Calculated properties

Within hybrid DFT (HSE06), In2Al3P4Sb (Cm) is found to have a theoretical smallest direct gap of 2.053 eV.

Within DFT-PBEsol, Hf substituting for Ca in scheelite-type CaMoO4 (I41/a) (1 in 4) (remark: doubtful: the moment doesn't fit the electron count, so bands are partly filled on this k-mesh) is found to have a total spin moment ms of the cell of 1.709 Bohr magnetons and a largest single-site spin moment (m_max) of 0.445 Bohr magnetons.

Within DFT (r2SCAN), the Nb_i (q = 0) defect in LaNbSi3 (lanthanum niobium silicide) (P6_3/mmc) (30-atom supercell) is found to have a density of electronic states g(E) within roughly 0.4 eV on either side of the Fermi level of 0.403 states/eV per atom.

ZnSnO3 (zinc tin oxide) (R-3c) was studied in hybrid DFT (HSE06), where its atomic volume equals 11.4 Å³/atom.

Ir2Ni3Pt9Ag2 (I4/mmm) was studied in DFT (r2SCAN) (remark: doubtful), where its density of electronic states g(E) within roughly 0.4 eV on either side of the Fermi level equals 1.002 states/eV per atom and its mixing energy relative to IrNi6Ag and IrPt6Ag in the P4/mmm structure equals -59.26 meV atom⁻¹.

Within DFT (r2SCAN), a (010)-oriented surface of Pd3Au2Al intermetallic (Cmmm) (6.2 Å thick film) is found to have a surface energy per unit area of 1.52 J/m².

Within DFT-PBEsol, the Ga_In defect in Mg2Ag3In intermetallic (Cmmm) (16.7% Ga substitution) is found to have a density of electronic states g(E) within roughly 0.4 eV on either side of the Fermi level of 0.244 states/eV per atom.

SnNi3S2Se2 (C2) was studied in DFT (r2SCAN), where its cell length a equals 11.90 Å, its lattice constant b equals 5.354 Å and its lattice parameter c equals 5.401 Å.

The Hg_i (q = 0) defect in MgHg3Se2Te2 (Cmm2) (32-atom supercell, elemental reference states) was studied in DFT (r2SCAN) (remark: doubtful), where its defect formation energy equals 1.45 eV.

Nb2VAu2 intermetallic (I4/mmm) was studied in optPBE-vdW, where its density of electronic states g(E) within roughly 0.4 eV on either side of the Fermi level equals 0.742 states/eV per atom.

Within r²SCAN+rVV10, Bi3Se3O(0001) (P6_3/m) (15.1 Å thick film) is found to have a density of electronic states g(E) within roughly 0.2 eV on either side of the Fermi level of 0.404 states/eV per atom.

Within PET-OMat-S (machine-learned potential), the Vac_Al (q = 0) defect (4-fold site) in GaAlS3 (gallium aluminum sulfide) (P1) (30-atom supercell, elemental reference states) is found to have a defect formation energy of 4.70 eV.

Within hybrid DFT (HSE06), InGa6Sb7 (indium gallium antimonide) (P1) (remark: doubtful: the cell isn't fully relaxed) is found to have a theoretical widest band gap in the vicinity of the Fermi level of 0.868 eV and a theoretical E_gap (HOMO-LUMO) of 0.868 eV.

Within DFT (r2SCAN), W4Cr5 intermetallic (I4/mmm) is found to have a formation energy from the elements of 0.24 eV atom⁻¹.

The Vac_S (q = 0) defect in La2Nb2O5S2 (I4/mmm) (33-atom supercell, elemental reference states) was studied in DFT (r2SCAN), where its defect formation energy equals 4.25 eV.

Within PET-OMat-S (machine-learned potential), the (100) surface of CdZn2SeTe2 (I-4m2) (8.6 Å film) is found to have a surface energy per unit area of 0.20 J/m².

Rb4IBr3F4 (Amm2) was studied in DFT-PBEsol, where its formation energy from the elements equals -1.90 eV atom⁻¹.

Within DFT (r2SCAN), the (100) surface of Na4InBr5 (I4/m) (19.2 Å film) is found to have a theoretical smallest direct gap of 2.858 eV.

Within hybrid DFT (HSE06), NaLiPbGeCl6 (R3) is found to have an atomic volume of 28.7 Å³/atom.

Within DFT (r2SCAN), a (110)-oriented surface of Hf3TiPd2 intermetallic (P4mm) (4.6 Å thick film) is found to have an average nearest-neighbor distance of 2.661 Å, a film thickness measured between the outermost atomic centers of 2.718 Å and a minimum nearest-neighbour distance of 2.621 Å.

Within vdW-DF-C09, an atomically thin sheet of Zr3S2Se3Te is found to have a theoretical E_gap (HOMO-LUMO) of 0.145 eV.

Within DFT-PBEsol, Sc5GeS5 (C2/m) is found to have a theoretical Eg of 0.00 eV.

CdC4N2H4Cl2 (C2/m) was studied in DFT (r2SCAN), where its minimum nearest-neighbour distance equals 1.082 Å.

In2V2O7 (indium vanadium oxide) (C2/m) was studied in hybrid DFT (HSE06), where its total magnetic moment per atom equals 0.18 Bohr magnetons per atom.

Within DFT-PBEsol, the (11-20) surface of FrZnBi (P-6m2) (11.7 Å film) is found to have an E_vac − E_CBM of 3.06 eV.

Within DFT-PBEsol, the Vac_Ga (q = 0) defect in Sr3GaO (strontium gallium oxide) (Pm-3m) (40-atom supercell) is found to have a density of electronic states g(E) within roughly 0.4 eV on either side of the Fermi level of 0.588 states/eV per atom.

A (010)-oriented surface of VCr intermetallic (Cmmm) (4.1 Å thick film) was studied in DFT (LDA), where its vacuum work function equals 4.66 eV.

A sheet of Nb3TeI7 (P3m1) (3 layers) was studied in DFT (LDA) (remark: doubtful), where its E_vac − E_CBM equals 4.39 eV.

Within DFT-PBEsol, a neutral Al vacancy in Zr3AlO (Cmcm) (30-atom cell, from the pure elements) is found to have a defect formation energy of 2.74 eV.

NiAs-type AlAs (P63/mmc) was studied in hybrid DFT (HSE06) (remark: doubtful), where its density of electronic states g(E) within roughly 0.4 eV on either side of the Fermi level equals 0.154 states/eV per atom.

A (001)-oriented surface of InP (indium phosphide) (P4_2/mnm) (18.7 Å thick film) was studied in DFT-PBEsol, where its E_vac − E_VBM equals 5.15 eV. Experimentally, InP (F-43m) has an ionisation energy of 5.85 eV.

Within DFT (LDA), the Pb_La defect (site 2 of 2) in NaLa2NbO6 (sodium lanthanum niobium oxide) (R3) (1-in-6 replacement) (remark: doubtful) is found to have a total spin moment ms of the cell of 0.003 Bohr magnetons and a largest single-site spin moment (m_max) of 0.000 Bohr magnetons.